DFT results

Q: What does DFT-r2SCAN give for orthorhombic B2Mn in Pmmn?
A: The net magnetic moment μ is 0.28 μB per atom.
Experiment gives B2Mn (AlB2 type, P6/mmm) a saturation moment per atom of 0.0833 μB (bulk magnetic measurements).

Q: What does BEEF-vdW give for rhombohedral Co3W in R-3m (constrained to the NbCo3 lattice)?
A: The net magnetic moment μ is 0.23 μB per atom.

Q: What does HLE17 give for monoclinic Hf2S5Se3V2 in Pm?
A: The net magnetic moment μ is 0.19 μB per atom.

Q: What does BEEF-vdW give for RuCo6 in C2/m (+1% biaxial strain in the (100) plane)?
A: The net magnetic moment μ is 1.37 μB per atom.

Task: estimate the optB86b-vdW result for Mo5CrN6 in C2/m (on the lattice of Hf5CrN6).
Answer: net magnetic moment μ 0.26 μB per atom

Q: What does DD-r2SCANH give for tetragonal O2Rb5RhS in P4/mmm?
A: The net magnetic moment μ is 0.22 μB per atom.

Q: What does DFT-PBEsol give for Ca3CoO6 in Fm-3m?
A: The net magnetic moment μ is 0.30 μB per atom.

Task: estimate the DFT (LDA) result for tetragonal FeGaPt2 in P4/mmm.
Answer: net magnetic moment μ 0.77 μB per atom

Task: estimate the DFT (LDA) result for hexagonal S2V in P63/mmc (constrained to the NbS2 lattice).
Answer: net magnetic moment μ 0.22 μB per atom

Q: What does DFT-r2SCAN give for rhombohedral Cr6Fe7 in R-3m (constrained to the Fe7Mo6 lattice) (remark: doubtful)?
A: The net magnetic moment μ is 0.76 μB per atom.

Q: What does HSEsol give for monoclinic CrN6Nb5 in C2/m (remark: not the ground state)?
A: The net magnetic moment μ is 0.25 μB per atom.

Q: What does DFT-r2SCAN give for tetragonal Al2IrMn2PtRh2 in P-4m2?
A: The net magnetic moment μ is 1.14 μB per atom.

Q: What does PBEsol+SOC give for cubic C6Cs2LiN6Ru in Fm-3m?
A: The net magnetic moment μ is 0.06 μB per atom.

Q: What does DFT-PBEsol give for tetragonal CoGeLa in P4/nmm (FM state)?
A: The net magnetic moment μ is 0.12 μB per atom.

Task: estimate the DFT-HSE06 result for Ti2Cu3 in I4/mmm (remark: doubtful: the k-mesh, or the interpolation on it, may be too coarse).
Answer: net magnetic moment μ 0.30 μB per atom

Task: estimate the r2SCAN+rVV10 result for tetragonal Mn2ScZn4 in I4/mmm (remark: not the ground state).
Answer: net magnetic moment μ 1.00 μB per atom

Q: What does DFT-PBEsol give for NbCo8 in I4/mmm?
A: The net magnetic moment μ is 1.14 μB per atom.

Task: estimate the MS1 result for cubic F3GaV in Pm-3m.
Answer: net magnetic moment μ 0.00 μB per atom

Task: estimate the PBEsol+SOC result for rhombohedral Cr2GaN in R3m (AFM, alternating (11-20) planes).
Answer: net magnetic moment μ 0.00 μB per atom

Task: estimate the DFT (LDA) result for ZrFe5B2 in Immm (spins ferromagnetic).
Answer: net magnetic moment μ 1.00 μB per atom

Q: What does DFT-r2SCAN give for FeCo4Ni2 in R3m?
A: The net magnetic moment μ is 1.59 μB per atom.

Q: What does DFT-PBEsol give for rhombohedral CoIn2O6Pb in R3?
A: The net magnetic moment μ is 0.31 μB per atom.

Q: What does vdW-DF2 give for L12 Fe3Ge (+3% biaxial strain parallel to (001))?
A: The net magnetic moment μ is 1.73 μB per atom.
In experiments on unstrained Fe3Ge (cubic, Pm-3m), the saturation moment per atom is 1.65 μB.

Task: estimate the DFT-r2SCAN result for tetragonal Co2PdPt in P4/mmm (+1% strain applied along the [001] axis).
Answer: net magnetic moment μ 1.20 μB per atom

Task: estimate the DFT-PBEsol result for tetragonal MnRu3W2 in P4/mmm (remark: not the ground state; doubtful).
Answer: net magnetic moment μ 0.09 μB per atom

Q: What does DFT-r2SCAN give for SmScSi in I4/mmm (on the lattice of LuScSi)?
A: The net magnetic moment μ is 2.05 μB per atom.

Task: estimate the DFT-r2SCAN result for orthorhombic Co3Ir in Imm2 (+1.6% biaxial strain parallel to (001)).
Answer: net magnetic moment μ 1.48 μB per atom

Q: What does DFT-r2SCAN give for Ti2VSn in P42/mmc?
A: The net magnetic moment μ is 0.00 μB per atom.

Q: What does DFT (LDA) give for tetragonal AsCaHMn in P4/nmm (pressure: 15 GPa)?
A: The net magnetic moment μ is 0.36 μB per atom.

Task: estimate the HSEsol result for FeCuSi in Cmcm.
Answer: net magnetic moment μ 0.00 μB per atom

Task: estimate the DFT-r2SCAN result for cubic FeH6LiNa2 in Fm-3m.
Answer: net magnetic moment μ 0.10 μB per atom

Task: estimate the SCAN+rVV10 result for rhombohedral AmP in R-3m (remark: not the ground state).
Answer: net magnetic moment μ 0.00 μB per atom